- 4H-SiC in P63mc, interstitial B, 4H polytype, charge +3, C3v symmetry: DFT-r2SCAN average distance between the defect B atom and 4 neighboring C atoms 1.746 angstrom, total magnetic moment (spin contribution) 0 μB